DFT results

At the HSE12s level, Rb$_2$SrSnTe$_4$ (No. 121) (remark: without LO-TO splitting) shows a highest optical phonon frequency at Γ of 187 cm-1. At the DFT-LDA level, TaZr$_2$W$_2$Mo (No. 38) shows a density of states within about 0.2 eV of the Fermi energy of 1.075 states/eV per atom. At the mBEEF level, YNb$_2$Al$_4$ (No. 139) shows a density of states within about 0.2 eV of the Fermi energy of 0.459 states/eV per atom. According to HSE, GaAl$_3$Sb$_4$ (No. 38) has a theoretical lowest direct bandgap of 1.174 eV. According to BLYP, Sc$_2$HfCu$_2$ (No. 164) has a formation energy per atom of -0.07 eV/atom. According to PET-OMat-S (machine-learned potential), In$_3$GaAs$_3$Bi (No. 160) has a polycrystalline shear modulus in the Voigt-Reuss-Hill approximation of 23.66 GPa, a Young's modulus (Voigt–Reuss–Hill average) of 60.22 GPa, a C$_{11}$ of 81.58 GPa, a C$_{12}$ of 29.80 GPa, a C$_{13}$ of 22.19 GPa and a C$_{33}$ of 86.29 GPa. At the PET-OMat-S (machine-learned potential) level, HfNiSi$_2$ (No. 31) shows a lowest zone-center optical phonon frequency (negative if imaginary) of 78.79 cm-1. According to r²SCAN, Cu2SiSe3 (Imm2) (at 2 GPa) has a density of states within about 0.2 eV of the Fermi energy of 0.066 states/eV per atom. At the GGA-PBEsol level, half-Heusler LiAlGe shows a Poisson's ratio ν$_H$ in the Hill approximation of 0.162, a longitudinal wave speed c$_L$ in a polycrystal of 6.225 km s⁻¹, a transverse sound velocity v$_t$ of the polycrystalline aggregate of 3.952 km s⁻¹ and a Debye temperature (elastic) of 497.4 K. According to GGA-PBEsol, K$_2$MgGeSe$_4$ (No. 121) (biaxially strained by +3.6% in the (110) plane) has a volume of 27.4 Å³/atom. According to r²SCAN, Rh$_2$CuTi$_3$ (No. 65) has a theoretical bandgap energy of 0.00 eV. At the GGA-PBEsol level, MgZn$_7$S$_4$Se$_4$ (No. 156) shows a lowest zone-center optical phonon frequency (negative if imaginary) of 25.74 cm-1, a mean electronic dielectric constant ε$_∞$ of 6.401, a direction-averaged lattice contribution to the thermal conductivity at 300 K of 9.825 W/m·K, a κ$_L$ (⊥ c, 300 K) of 11.13 W/m·K, a κ$_{ph}$ ∥ c at 300 K of 7.218 W/m·K and a Tr(κ$_L$)/3 at 300 K with zero isotopic mass variance of 10.22 W/m·K. At the r²SCAN level, Hf2NbAl (P4/mmm) shows a volume of 19.3 Å³/atom. At the r²SCAN+D3(BJ)-ATM level, Na4Cl3Br (Pm-3m) shows a mean electronic dielectric constant ε$_∞$ of 2.506, a zero-frequency electronic refractive index (directional average) of 1.583 and an optical anisotropy Δn (n$_e$ − n$_o$) of 0.000. At the SevenNet-l3i5 (machine-learned potential) level, NbZn$_2$Al (No. 123) (remark: without LO-TO splitting) shows a highest optical phonon frequency at Γ of 293 cm-1. According to HSE, Ga$_6$N$_5$P (No. 157) (at the lattice parameters of Al$_6$N$_5$P) has a theoretical lowest direct bandgap of 3.010 eV. According to r²SCAN, Zn$_2$SnSe$_4$ (No. 111) has a lattice parameter along the a axis of 5.668 Å, a c lattice constant of 5.571 Å, a theoretical density of 5.245 g/cc, an average distance from each atom to its closest neighbor of 2.480 Å and an average distance between Se and its 3 nearest neighbours of 2.497 Å. According to r²SCAN+rVV10, CuNb$_2$S$_5$O (No. 1) (uniaxial strain ∥ [010]: +1.5%) has a volume of 20.9 Å³/atom. At the r²SCAN level, Rb$_3$NbSeTe$_3$ (No. 160) (biaxially strained by +2.4% in the (0001) plane) shows a volume of 43.5 Å³/atom. At the GGA-PBEsol level, ZrPtNiGa (No. 187) shows a bulk elastic modulus of 180 GPa. According to HSE06+D3(BJ), GeSbSe$_3$ (No. 148) (at the lattice parameters of SiSbSe$_3$) has a theoretical bandgap energy of 0.43 eV. At the HSE level, Mo$_2$Cr$_3$Fe (No. 166) (pressure: 8 GPa) (remark: without LO-TO splitting) shows a highest optical phonon frequency at Γ of 379 cm-1. According to r²SCAN+rVV10, MgAl$_3$O (No. 221) has a theoretical bandgap energy of 0.00 eV. At the AM05 level, HfTiTa2Ge2 (P4mm) shows a theoretical bandgap energy of 0.00 eV.